hexagonal Mg5In4 in P6_3/mcm, #193
functional: r2SCAN
formation energy: -0.1 eV/atom

MgTaRu2 in Fm-3m
functional: r2SCAN
wavelength (dip in reflectance): 520 nm
reflectance (dip in reflectance): 47 %

tetragonal MnInCl2F in P4/mmm, #123
functional: r2SCAN+U
quadrupole coupling size (In): 9.78 MHz
highest NQR line (In): 1.63 MHz
field gradient Vzz (Cl): 6.20 ×10²¹ V/m²
field gradient's asymmetry (Cl): 0.51
quadrupole coupling size (Cl): 12.2 MHz
highest NQR line (Cl): 6.38 MHz

trigonal Ti9O2N4 in P-3c1, #165
functional: r2SCAN
permittivity at 633 nm (ε1): 2.6
permittivity at 633 nm (ε2): 18

cubic CaY6S8 in Fm-3m, #225
functional: r2SCAN
plasma frequency: 4.70 eV
rms Fermi velocity: 9.05 ×10⁵ m/s
resistivity times mean free path: 20.6 ×10⁻¹⁶ Ω m²

CaRu2B2 in I4/mmm
functional: r2SCAN
electrons per atom (filled shells, Ru 4d): 7.4
band centre from the Fermi level (filled shells, Ru 4d): -2.81 eV
electrons per atom (filled shells, B 2p): 2.3
band centre from the Fermi level (filled shells, B 2p): -3.47 eV

orthorhombic Ta3Nb2Ir in Cmmm, #65
functional: r2SCAN
interband ε2 (3 eV): 18
interband ε2 (5 eV): 17

monoclinic NiSc2B4O10 in P2_1/c, #14
functional: r2SCAN+U
elastic constant (C44): 147 GPa
elastic constant (C55): 134 GPa
elastic constant (C66): 106 GPa
elastic constant (C15): 0.0 GPa
elastic constant (C25): -5.0 GPa
elastic constant (C35): -10.6 GPa